Calculated properties

Crystal	Case	Theory	Hirshfeld spin population on the ethylcyclopentadienyl ligand	Ethyl group Hirshfeld spin population	min. Hirshfeld spin on one CO ligand	Highest Hirshfeld spin density on any one CO ligand
gaseous Ru(EtCp)Et(CO)2⁺	doublet, cation of: dicarbonyl(ethyl)(ethylcyclopentadienyl)ruthenium	ωB97X-D3(BJ)	0.17	0.25	-0.01	0.08